Simulation summary

Task: estimate the MACE-MPA-0+D3(BJ) (machine-learned potential) result for ordered Sn0.5Si0.5O2 [No. 5].
Answer: frequency of the lowest Γ-point optical mode (negative values denote imaginary frequencies) 46.51 cm⁻¹

Experimentally, unstrained CaSO4 (anhydrite, Cmcm) has an electronic permittivity of 2.5 (polycrystal, at optical frequencies) and a refractive index of 1.575 (at 589 nm, single listed index).
Task: estimate the PBEsol result for anhydrite II (calcium sulphate) ((010) plane strained biaxially by -4.5%).
Answer: frequency of the lowest Γ-point optical mode (negative values denote imaginary frequencies) 33.61 cm⁻¹, mean electronic dielectric constant ε∞ 2.833 and long-wavelength index of refraction (isotropic average) 1.683

In the lab, Zr0.5Ti0.5O2 (Pbcn) shows a refractive index of 2.2 (film, at 500 nm).
Task: estimate the PBEsol result for ordered Zr0.5Ti0.5O2 [No. 119].
Answer: frequency of the lowest Γ-point optical mode (negative values denote imaginary frequencies) -135.0 cm⁻¹, mean electronic dielectric constant ε∞ 5.604, long-wavelength index of refraction (isotropic average) 2.367 and signed birefringence (nε − nω) -0.154

Task: estimate the PET-OMAD-S (machine-learned potential) result for Al5B2P7 [No. 160].
Answer: frequency of the lowest Γ-point optical mode (negative values denote imaginary frequencies) 54.95 cm⁻¹

Task: estimate the PBEsol result for AgAsO2 [C2].
Answer: frequency of the lowest Γ-point optical mode (negative values denote imaginary frequencies) 51.25 cm⁻¹, mean electronic dielectric constant ε∞ 4.637 and long-wavelength index of refraction (isotropic average) 2.153

Q: What does PBEsol give for AlInPt [No. 216]?
A: The frequency of the lowest Γ-point optical mode (negative values denote imaginary frequencies) is 163.9 cm⁻¹.

Q: What does r2SCAN give for Na2NbO6Ta [No. 146]?
A: The frequency of the lowest Γ-point optical mode (negative values denote imaginary frequencies) is 87.96 cm⁻¹.

Task: estimate the PBE result for calcium titanium oxide [No. 160] (at the lattice parameters of SrTiO3).
Answer: frequency of the lowest Γ-point optical mode (negative values denote imaginary frequencies) 25.57 cm⁻¹

Task: estimate the PET-OMat-S (machine-learned potential) result for ordered Ge0.75Si0.25 [No. 160] (strained +3.6% in shear between [0001] and [11-20]).
Answer: frequency of the lowest Γ-point optical mode (negative values denote imaginary frequencies) 64.68 cm⁻¹

Task: estimate the rigid-ion Morse (force field) result for MgO6Si2Zn [No. 8].
Answer: frequency of the lowest Γ-point optical mode (negative values denote imaginary frequencies) -164.1 cm⁻¹

Q: What does r2SCAN give for Ba2LaO6Ta [No. 148] ((0001) plane strained biaxially by +3%)?
A: The frequency of the lowest Γ-point optical mode (negative values denote imaginary frequencies) is 77.11 cm⁻¹.

Task: estimate the PBE result for Hg2La [No. 191].
Answer: frequency of the lowest Γ-point optical mode (negative values denote imaginary frequencies) 41.06 cm⁻¹

Q: What does BLYP give for Bi2O6Sr [No. 162] (under uniaxial strain of -1.5% in the [0001] direction)?
A: The frequency of the lowest Γ-point optical mode (negative values denote imaginary frequencies) is 68.91 cm⁻¹.

When unstrained BeO (alpha, P63mc) is measured, the electronic permittivity is 3 (300 K, approximate).
Task: estimate the PBEsol result for wurtzite beryllia (strained +3.38% in shear between [0001] and [11-20]).
Answer: frequency of the lowest Γ-point optical mode (negative values denote imaginary frequencies) 322.7 cm⁻¹ and mean electronic dielectric constant ε∞ 3.126

Q: What does Tersoff (force field) give for ordered Si0.5Ge0.5 [No. 160]?
A: The frequency of the lowest Γ-point optical mode (negative values denote imaginary frequencies) is 170.5 cm⁻¹.

Q: What does PET-MAD-S 1.6 (machine-learned potential) give for ordered CuCl0.75Br0.25 [No. 156]?
A: The frequency of the lowest Γ-point optical mode (negative values denote imaginary frequencies) is 26.50 cm⁻¹.

Task: estimate the PW91 result for Pb3Se2Te [No. 164] ((0001) plane strained biaxially by -1.5%).
Answer: frequency of the lowest Γ-point optical mode (negative values denote imaginary frequencies) 33.97 cm⁻¹

Task: estimate the PBEsol result for MgLi2 [Fd-3m] (+2% biaxial strain in the (001) plane, other dimensions held).
Answer: frequency of the lowest Γ-point optical mode (negative values denote imaginary frequencies) 30.37 cm⁻¹

Task: estimate the PET-MAD-S 1.6 (machine-learned potential) result for AlBN2 [R3m] (-1% biaxial strain in the (0001) plane).
Answer: frequency of the lowest Γ-point optical mode (negative values denote imaginary frequencies) 317.8 cm⁻¹

Q: What does PET-OMAD-S (machine-learned potential) give for Al6AsN5 [No. 6]?
A: The frequency of the lowest Γ-point optical mode (negative values denote imaginary frequencies) is 113.2 cm⁻¹.

Q: What does LDA give for CuH3K [No. 221] (at the lattice parameters of KCrH3)?
A: The frequency of the lowest Γ-point optical mode (negative values denote imaginary frequencies) is 160.9 cm⁻¹.

Q: What does MACE-MPA-0 (machine-learned potential) give for cubic cesium lead trifluoride ((001) plane strained biaxially by +2%)?
A: The frequency of the lowest Γ-point optical mode (negative values denote imaginary frequencies) is -52.94 cm⁻¹.

Q: What does SevenNet-l3i5 (machine-learned potential) give for Y2ScInN4 [R3m]?
A: The frequency of the lowest Γ-point optical mode (negative values denote imaginary frequencies) is 90.44 cm⁻¹.

Q: What does PW91 give for a freestanding sheet of platinum(IV) oxide (biaxially strained in plane by +1.6%)?
A: The frequency of the lowest Γ-point optical mode (negative values denote imaginary frequencies) is 460.6 cm⁻¹.